Simulation summary

Within r2SCAN, an O atom (bonded to 1 In and 2 Ga; 2.85 Å from the defect) at an O vacancy (charge 0; the missing O was bonded to 1 In and 2 Ga; nearest metals In at 1.7 Å, Ga at 1.8 Å, Ga at 2.8 Å, Ga at 3.1 Å and In at 3.3 Å) in In-Ga-O in the amorphous phase (In:Ga at. ratio 1:2) (remark: such values missed their lab check; a learned potential made the glass; includes a lasting rearrangement of the glass) is found to have a C_Q(¹⁷O) of 5.24 MHz and a η_Q of 0.29.

The B-Si pair (B_C–Si_C) in 4H-SiC (4H polytype, charge +1, on the C site with 4 Si at 1.89 Å) was studied in r2SCAN (remark: such values missed their lab check; the frozen core may make Si's shifts 10 to 20% too large), where its initial-state Si 2p BE shift vs. pristine bulk (one atom, 3.3 Å from defect center) equals 0.69 eV, its initial-state Si 2p BE shift vs. pristine bulk (one atom, 3.4 Å from defect center) equals 0.39 eV and its initial-state Si 2p BE shift vs. pristine bulk (one atom, 3.6 Å from defect center) equals 0.58 eV.

Substitutional Ta solute on the Re site at the (0001) deformation fault (I2) in Re (P63/mmc, #194) was studied in r2SCAN, where its tantalum Bader net charge at the nearest site to the fault plane equals 1.23 e, its nearest-neighbor distance of Ta on the site nearest the fault plane equals 2.789 Å, its Bader charge of Ta far from the fault equals 1.24 e, its shortest interatomic distance to Ta at a site far from the fault equals 2.794 Å and its relaxation volume far from the fault equals 3.6 Å3.

A Cl atom (in Cl3W; bonded to W; one of 3 alike) of the adsorbed product of the step WCl4* → WCl3* + Cl* (earlier: WCl5 dissociates at its bond to Cl) on bare Pt(111) (coverage 0.94 per nm²) was studied in RPBE ΔSCF on r2SCAN+rVV10 geometries (remark: not checked against measurements; the program warned about the relaxation's electronic state; the product may have lower forms), where its ΔBE(Cl 2p3/2) vs. Cl bonded to H in HCl(g) (adsorbate-free surface work function Φ added) equals -3.55 eV.